Simulation summary

| Crystal | System | Functional | Remark | Length of the hop over the barrier [Å] | Largest net move of an atom of the glass in the hop over the barrier [Å] | Barrier of that single hop from its shallower side (at coarser settings) [eV] | Barrier of that single hop from its deeper side (at coarser settings) [eV] |
|---|---|---|---|---|---|---|---|
| GeS$_2$ glass | one CH4 molecule, at one cell's bottleneck, centred 2.3 Å from the nearest atom of the undisturbed glass, closest contact H to S 2.63 Å | r2SCAN+rVV10 | a learned potential made the glass; the top is approximate, as no saddle converged | 3.1 | 1.1 | 0.23 | 0.32 |
| GeSe$_2$ glass | one N2 molecule, at one cell's bottleneck, centred 2.4 Å from the nearest atom of the undisturbed glass, closest contact N to Se 2.90 Å | r2SCAN+rVV10 | a learned potential made the glass; the top is approximate, as no saddle converged | 2.9 | 1.3 | 0.06 | 0.36 |